Calculated properties

Formula  Space group  Method  Remark  Result
YCuO₃  Pbcm, #57  r2SCAN shifted to the HSE06 gap  -  calculated onset–gap separation (E_onset − E_gap) 0.33 eV; direct absorption edge (α = 10 μm⁻¹) 3.01 eV; α_direct at λ = 589 nm 0.00 per μm; η_max of an ideal 0.5 μm thick solar cell (direct transitions only) 5.3 %
Pd₇AuSe₂  I4/mmm, #139  r2SCAN  -  density of states at the Fermi level 0.76 per eV per atom
LuAlB₄  Pbam, #55  r2SCAN  -  Lu 5d projected DOS at the Fermi level (states/eV per Lu atom) 0.28; Lu 4f projected DOS at the Fermi level (states/eV per Lu atom) 0.004; Al 3p projected DOS at the Fermi level (states/eV per Al atom) 0.044; B 2p projected DOS at the Fermi level (states/eV per B atom) 0.083
Na₄CrO₄  P1̄, #2  r2SCAN+U  -  valence band edge splitting ΔE_v between spin channels 2.14 eV; opposite-spin conduction band edge above the CBM 0.11 eV
GdP  Fm-3m  r2SCAN  -  ε_2^inter(0.5 eV) 0.92; ε_2^inter(0.75 eV) 8.3; ε_2^inter(1 eV) 11; ε_2^inter(1.25 eV) 11; ε_2^inter(1.5 eV) 11; ε_2^inter(2 eV) 10
La₄Rh₃Cu  Pmm2, #25  r2SCAN  -  average volume of lanthanum atoms by Bader partitioning 23.0 Å³; average volume of rhodium atoms by Bader partitioning 26.0 Å³; average volume of copper atoms by Bader partitioning 21.7 Å³
Sr₂PtGa  R3m, #160  r2SCAN+rVV10  -  density of states at the Fermi level 0.85 per eV per atom
Y2Hf2O5S2  I4/mmm  r2SCAN + SOC  -  spin splitting ΔE_VB 0.00 meV; VB spin-splitting coefficient α 0.00 eV Å; conduction-band spin splitting 0.00 meV; conduction-band spin-splitting coefficient α 0.00 eV Å
LiSrLa₃MnO₈  Amm2, #38  HSE06  -  calculated min. direct gap 3.61 eV
ErMn12  I-4m2  r2SCAN  -  E_form 0.0 eV per atom
Hf₃IrZn₂  P3̄m1, #164  r2SCAN  metallic, and in good metals electrons carry most of the heat  B/G 4.68; longitudinal speed of sound 3.81 km/s; transverse speed of sound 1.55 km/s; mean sound velocity v_m 1.76 km/s; Debye temperature θ_D 201 K; minimum lattice thermal conductivity κ_min 0.57 W/(m K)
C₁₄H₁₆O₈S  P2₁, #4  r2SCAN+rVV10  -  E_form -0.4 eV per atom
Fe2Al13  P-1  r2SCAN  -  nearest-neighbour bond length d(Fe–Al) 2.59 Å; NN Al–Al separation 2.62 Å
NaPa₂Cl₁₁  Ibam, #72  r2SCAN+rVV10  -  average volume of sodium atoms by Bader partitioning 10.7 Å³; average volume of protactinium atoms by Bader partitioning 17.7 Å³; average volume of chlorine atoms by Bader partitioning 33.7 Å³
V11Cr  Cmmm  r2SCAN  -  d(log moment)/d(log volume) 9.78; K 146 GPa
VMnNiPt  Pmmm  r2SCAN  -  cell volume per atom 13 A^3/atom
Ag₂TiI₆O₁₈  R3̄, #148  r2SCAN  -  electron effective mass m_n* (density of states) 4.2 mₑ; effective density of states in the conduction band at 300 K 2.2e+20 per cm³; energy separation between the two lowest conduction bands 0.11 eV; effective mass of a hole (m*_h) 13 mₑ; hole DOS mass m_dh 18 mₑ; effective DOS N_v (T = 300 K) 1.9e+21 per cm³
GdRh₅  P6/mmm, #191  r2SCAN  -  L* value 85; CIE a* 1; CIE b* 1; chroma in the CIE L*a*b* colour space 1
Co₂Te₂BrCl  Pmm2, #25  r2SCAN+rVV10  -  number of electrons in occupied 3d states per Co atom 7.8; occupied Co 3d band centre relative to E_F -1.30 eV; number of electrons in occupied 5s states per Te atom 1.8; occupied Te 5s band centre relative to E_F -11.46 eV; number of electrons in occupied 5p states per Te atom 4.1; occupied Te 5p band centre relative to E_F -3.31 eV
Ta4ZnB  P4/mcc  r2SCAN  -  number of electrons in occupied 5d states per Ta atom 4.1; occupied Ta 5d band centre relative to E_F -2.19 eV; number of electrons in occupied 3d states per Zn atom 9.9; occupied Zn 3d band centre relative to E_F -7.31 eV; number of electrons in occupied 2p states per B atom 2.6; occupied B 2p band centre relative to E_F -3.53 eV
Sr₂RhAu₃Ga₄  P4̄m2, #115  r2SCAN  -  Sr 4d projected DOS at the Fermi level (states/eV per Sr atom) 0.45; Rh 4d projected DOS at the Fermi level (states/eV per Rh atom) 1.12; Au 5d projected DOS at the Fermi level (states/eV per Au atom) 0.13; Ga 4s projected DOS at the Fermi level (states/eV per Ga atom) 0.052; Ga 4p projected DOS at the Fermi level (states/eV per Ga atom) 0.50
Na₃Sc₂SbTe₆  C2/m, #12  HSE06  -  calculated min. direct gap 2.23 eV; calculated electronic band gap E_g with SOC included 1.88 eV; calculated direct gap E_g,dir with spin-orbit coupling included 2.06 eV
CsRbNaBi  P63mc  HSE06  -  calculated min. direct gap 0.47 eV; calculated electronic band gap E_g with SOC included 0.00 eV
RbCr₂Se₄  C2/m, #12  r2SCAN+rVV10  -  m(Cr) 2.81 μB